Computed values

Within r²SCAN, neutral Al_As (next to 1 Al and 3 In) in In3GaAl2As6 [#8] (cell size N_atoms = 36) is found to have an average displacement of first-nearest-neighbor atoms away from the defect site of 0.043 Å and a max. displacement of host atoms of 0.166 Å. ZrPtCuAl (110) [#216] (8.9 Å thick film) was studied in MGGAC, where its workfunction equals 4.09 eV. Within HSE12s, ilmenite-type sodium manganese trichloride (10-11) (16.2 Å thick film) is found to have an ionization potential (IP) of 7.36 eV. Within HSE, monoclinic scandium(III) oxide is found to have a computed max. energy gap near EF of 5.264 eV and a computed electronic gap between occupied and empty levels of 5.264 eV. Experiment gives Sc2O3 (Ia-3) a band gap of 5.9 eV (single crystal). Ir3Zn [I4/mmm] was studied in GGA-PBEsol (remark: without LO-TO splitting), where its highest phonon wavenumber at q = 0 (without LO–TO splitting) equals 226 cm-1. Li3CuCl4 [#160] was studied in GGA-PBEsol, where its elastic stiffness c13 equals 21.53 GPa, its elastic stiffness c33 equals 48.67 GPa, its elastic stiffness c44 equals 7.02 GPa, its ν (Hill average) equals 0.373, its speed of sound (longitudinal, polycrystalline) equals 4.293 km s⁻¹ and its S-wave velocity of the polycrystalline material equals 1.932 km s⁻¹. Within MGGAC, a (100)-oriented film of PdAu4In (about 9 Å thick, orientation given in the ordered crystal's axes, with copper in place of the outermost gold) (remark: doubtful) is found to have an electronic density of states near the Fermi level (within about 0.2 eV) of 0.462 states/eV per atom. Within r²SCAN, Nb substituting for V in SrVO3 [P21/m] (1 in 6) is found to have a substitution energy E_sub of 0.33 eV. A neutral B interstitial in CaFeB [P4/nmm] (24-atom cell) was studied in r²SCAN, where its max. displacement of host atoms equals 0.470 Å. Zn_C in monoclinic silver(I) carbonate (site fraction 1/6) was studied in r2SCAN+D3(BJ)-ATM, where its substitution energy E_sub equals 3.12 eV. Ga3As2Sb [#157] was studied in HSE, where its computed max. energy gap near EF equals 0.409 eV and its computed electronic gap between occupied and empty levels equals 0.409 eV. Within HISS, CoNiCu2 (11-20) [#166] (4.9 Å thick film) is found to have a computed VBM–CBM gap of 0.00 eV.